Computed values

Hf5MnSb2 (I4/mcm) by r2SCAN meta-GGA => stabilisation energy of spiral magnetic order with respect to the lowest-energy collinear order 0.0 meV per magnetic atom, spin rotation per unit length along the spiral propagation direction 0 ° per nm, departure from collinearity between the closest mutually rotated neighbouring moments in the spiral 0.00 deg
O2V (C2/c) by r2SCAN+U => stabilisation energy of spiral magnetic order with respect to the lowest-energy collinear order 0.0 meV per magnetic atom, spin rotation per unit length along the spiral propagation direction 0 ° per nm, departure from collinearity between the closest mutually rotated neighbouring moments in the spiral 0.00 deg, relative reduction in the energy cost of a spin twist due to competing magnetic couplings 0.00 %
FeGaAlRhO6 (Cm) by r2SCAN+U => stabilisation energy of spiral magnetic order with respect to the lowest-energy collinear order 0.0 meV per magnetic atom, relative reduction in the energy cost of a spin twist due to competing magnetic couplings 100 %, departure from collinearity between the closest mutually rotated neighbouring moments in the spiral 0.00 deg, spin rotation per unit length along the spiral propagation direction 0 ° per nm
MnSc2AlO6 (P-6m2) by r2SCAN+U => stabilisation energy of spiral magnetic order with respect to the lowest-energy collinear order 9.5 meV per magnetic atom, spin rotation per unit length along the spiral propagation direction 744 ° per nm, spin-spiral period 5 Å, departure from collinearity between the closest mutually rotated neighbouring moments in the spiral 60 deg
La4O12TcTi2 (R-3) by r2SCAN+U => stabilisation energy of spiral magnetic order with respect to the lowest-energy collinear order 1.6 meV per magnetic atom, spin rotation per unit length along the spiral propagation direction 215 ° per nm, spin-spiral period 17 Å, departure from collinearity between the closest mutually rotated neighbouring moments in the spiral 60 deg
MgO2V (R-3m) by r2SCAN+U => stabilisation energy of spiral magnetic order with respect to the lowest-energy collinear order 8.8 meV per magnetic atom, spin rotation per unit length along the spiral propagation direction 401 ° per nm, spin-spiral period 9 Å, departure from collinearity between the closest mutually rotated neighbouring moments in the spiral 60 deg
CoHfO3 (P63cm) by r2SCAN+U => stabilisation energy of spiral magnetic order with respect to the lowest-energy collinear order 0.0 meV per magnetic atom, spin rotation per unit length along the spiral propagation direction 0 ° per nm, departure from collinearity between the closest mutually rotated neighbouring moments in the spiral 0.00 deg
FeMnSi (Pnma) by r2SCAN meta-GGA => stabilisation energy of spiral magnetic order with respect to the lowest-energy collinear order 0.0 meV per magnetic atom, spin rotation per unit length along the spiral propagation direction 0 ° per nm, departure from collinearity between the closest mutually rotated neighbouring moments in the spiral 0.00 deg, relative reduction in the energy cost of a spin twist due to competing magnetic couplings 10 %
InO4Ru (P2/c) by r2SCAN meta-GGA => stabilisation energy of spiral magnetic order with respect to the lowest-energy collinear order 0.2 meV per magnetic atom
Cu4FeLu4Mn3O20Sc4 (Pm) by r2SCAN+U => stabilisation energy of spiral magnetic order with respect to the lowest-energy collinear order 2.4 meV per magnetic atom, departure from collinearity between the closest mutually rotated neighbouring moments in the spiral 82 deg
Nb4O12V (P1) by r2SCAN+U => stabilisation energy of spiral magnetic order with respect to the lowest-energy collinear order 0.0 meV per magnetic atom, departure from collinearity between the closest mutually rotated neighbouring moments in the spiral 0.00 deg, spin rotation per unit length along the spiral propagation direction 0 ° per nm
C6Ca3FeMg2O18 (P-1) by r2SCAN+U => stabilisation energy of spiral magnetic order with respect to the lowest-energy collinear order 0.0 meV per magnetic atom, departure from collinearity between the closest mutually rotated neighbouring moments in the spiral 0.00 deg, spin rotation per unit length along the spiral propagation direction 0 ° per nm